Simulation summary

## gaseous C2F5, name: pentafluoroethyl radical
ωB97X-D3(BJ) results
lowest Hirshfeld spin population on one C atom: 0.07
highest Hirshfeld spin population on one C atom: 0.66